First-principles data

r2SCAN+rVV10//rev-vdW-DF2 run on reaction Ir(cod)* → Ir(cyclo[CCH2CH2CHCHCH2CH2CH])* + H* on Ir(211), cod: 1,5-cyclooctadiene (remark: the same calculation in rev-vdW-DF2 missed its lab check) finished: activation energy (Ea) relative to the adsorbed reactant state = 0.10 eV
RPBE//rev-vdW-DF2 run on cyclo[CH2CH2CH2CHCH]* → cyclo[CH2CH2CHCHCH]* + H* on Mo(110) finished: activation energy (Ea) relative to the adsorbed reactant state = 0.54 eV, Ea,app (from the gas-phase reactant) = -0.02 eV
optB88-vdW//rev-vdW-DF2 run on dissociation of adsorbed Al(N(CH3)2)2Br into adsorbed Al(N(CH3)2)2 and Br on Al-terminated Al3Ti(110) (remark: the same calculation in rev-vdW-DF2 missed its lab check) finished: activation energy (Ea) relative to the adsorbed reactant state = 0.34 eV, Ea,app (from the gas-phase reactant) = -2.54 eV
optB88-vdW//rev-vdW-DF2 run on surface reaction RhF4* → RhF3* + F* on the Si-terminated MnP-type RhSi(011) surface (axes b < a < c) (remark: the same calculation in rev-vdW-DF2 missed its lab check; the saddle is mainly another motion than the bond's breaking; further bonds break past the saddle) finished: activation energy (Ea) relative to the adsorbed reactant state = 0.03 eV
RPBE//rev-vdW-DF2 run on bond scission of adsorbed Rh(C2H5)(CO)2 that gives Rh(C2H4)(CO)2* and H* on rhodium (111) (remark: further bonds break past the saddle) finished: activation energy (Ea) relative to the adsorbed reactant state = 0.30 eV
rev-vdW-DF2 run on decomposition of chemisorbed or physisorbed CH2CHCH to surface-bound CHCHCH and H on Co/Si-terminated CoSi2(110) (remark: this method missed its lab check) finished: activation energy (Ea) relative to the adsorbed reactant state = 0.89 eV
rev-vdW-DF2 run on C6H6* dissociation to cyclo[CCHCHCHCHCH]* and H* over Co(0001) (remark: this method missed its lab check) finished: activation energy (Ea) relative to the adsorbed reactant state = 1.00 eV, Ea,app (from the gas-phase reactant) = -0.63 eV
optB88-vdW//rev-vdW-DF2 run on the reaction SiCl3N(CH3)2* → SiCl2N(CH3)2* + Cl* on Ni-terminated δ-Ni2Si(100) (axes b < a < c) (remark: the same calculation in rev-vdW-DF2 missed its lab check) finished: activation energy (Ea) relative to the adsorbed reactant state = 0.37 eV, Ea,app (from the gas-phase reactant) = -1.14 eV
r2SCAN+rVV10//rev-vdW-DF2 run on the reaction cymene* → cyclo[C(C(CH3)2)CHCHC(CH3)CHCH]* + H* on Ru(10-11), cymene: p-cymene (remark: the same calculation in rev-vdW-DF2 missed its lab check) finished: activation energy (Ea) relative to the adsorbed reactant state = 0.07 eV, Ea,app (from the gas-phase reactant) = -3.39 eV
r2SCAN+rVV10//rev-vdW-DF2 run on SiClI2(ads) → SiI2(ads) + Cl(ads) on Si-terminated PtSi(011) (axes b < a < c) (remark: the same calculation in rev-vdW-DF2 missed its lab check; a bond is so stretched that an adsorbate may be little more than its pieces; an earlier saddle may be higher; further bonds break past the saddle) finished: activation energy (Ea) relative to the adsorbed reactant state = 0.05 eV
optB88-vdW//rev-vdW-DF2 run on bond cleavage in CH3I* yielding CH3* and I* on the Mo/N-terminated (001) facet of β-phase Mo2N (remark: the same calculation in rev-vdW-DF2 missed its lab check) finished: activation energy (Ea) relative to the adsorbed reactant state = 0.24 eV, Ea,app (from the gas-phase reactant) = -0.92 eV
r2SCAN+rVV10//rev-vdW-DF2 run on W(CH3)2* → W(CH2)(CH3)* + H* on the Si-terminated tetragonal WSi2(112) surface (remark: the same calculation in rev-vdW-DF2 missed its lab check; the barrier may be too low, as DFT didn't follow the whole path) finished: activation energy (Ea) relative to the adsorbed reactant state = 0.73 eV
r2SCAN+rVV10//rev-vdW-DF2 run on decomposition of chemisorbed or physisorbed Hf(NH2)Cl to surface-bound Hf(NH)Cl and H on Hf/N-terminated HfN(100) (remark: the same calculation in rev-vdW-DF2 missed its lab check; the program warned about an electronic state; the barrier may be too low, as DFT didn't follow the whole path) finished: activation energy (Ea) relative to the adsorbed reactant state = 0.83 eV
RPBE//rev-vdW-DF2 run on the reaction SiBr3Cl* → SiBr2Cl* + Br* on Si-terminated C54-TiSi2(111) (remark: the reactant is unbound in this method, so this means little) finished: activation energy (Ea) relative to the adsorbed reactant state = 0.63 eV
RPBE//rev-vdW-DF2 run on the reaction Ni(iPr-dad)2* → Ni(CH3CH(CH3)NCHCHNC(CH3)CH3)(iPr-dad)* + H* on Ni/Si-terminated NiSi(111) precovered with 13.0 Si per nm², 1.54 nm² cell, iPr-dad: 1,4-diisopropyl-1,4-diazabutadiene (remark: the search may have missed a lower arrangement of the layer; the reactant is unbound in this method, so this means little) finished: activation energy (Ea) relative to the adsorbed reactant state = 0.96 eV
optB88-vdW//rev-vdW-DF2 run on the reaction (Cp)* → cyclo[CCHCHCHCH]* + H* on Si-terminated ZrSi2(021) (axes c < a < b) (remark: the same calculation in rev-vdW-DF2 missed its lab check) finished: activation energy (Ea) relative to the adsorbed reactant state = 1.09 eV
r2SCAN+rVV10//rev-vdW-DF2 run on AlH(CH3)* → AlH* + CH3* on Al/Sc-terminated Al3Sc(111) (remark: the same calculation in rev-vdW-DF2 missed its lab check) finished: activation energy (Ea) relative to the adsorbed reactant state = 1.24 eV
RPBE//rev-vdW-DF2 run on the reaction Al(CH3CH(CH2)CH3)(acac)* → Al(acac)* + CH3CH(CH2)CH3* on Al/Rh-terminated RhAl(110), acac: acetylacetonate finished: activation energy (Ea) relative to the adsorbed reactant state = 0.22 eV
RPBE//rev-vdW-DF2 run on bond scission of adsorbed CHC(CF2)O that gives CHC(CF)O* and F* on copper (111) finished: activation energy (Ea) relative to the adsorbed reactant state = 0.67 eV
optB88-vdW//rev-vdW-DF2 run on reaction SiH2SiH2* → 2 SiH2* on Mo/Si-terminated tetragonal MoSi2(110) (remark: the same calculation in rev-vdW-DF2 missed its lab check) finished: activation energy (Ea) relative to the adsorbed reactant state = 0.46 eV
r2SCAN+rVV10//rev-vdW-DF2 run on fragmentation Ta(NH3)F3(a) → TaF3(a) + NH3(a) on (10-11)-oriented ε-TaN with nitrogen termination (remark: the same calculation in rev-vdW-DF2 missed its lab check) finished: activation energy (Ea) relative to the adsorbed reactant state = 0.39 eV
r2SCAN+rVV10//rev-vdW-DF2 run on decomposition of chemisorbed or physisorbed CH3CH(CH3)NHCCH to surface-bound CH3CH(CH3)NCCH and H on Co/Si-terminated CoSi(100) (remark: the same calculation in rev-vdW-DF2 missed its lab check; the slab's lower magnetic state isn't used) finished: activation energy (Ea) relative to the adsorbed reactant state = 1.00 eV, Ea,app (from the gas-phase reactant) = -2.15 eV
RPBE//rev-vdW-DF2 run on surface reaction Si(CH3)3_ads → Si(CH3)2_ads + CH3_ads over W(110) finished: activation energy (Ea) relative to the adsorbed reactant state = 0.51 eV
RPBE//rev-vdW-DF2 run on the reaction AlClF2* → AlClF* + F* on Al-terminated Al3Ta(110) finished: activation energy (Ea) relative to the adsorbed reactant state = 0.73 eV, Ea,app (from the gas-phase reactant) = -1.03 eV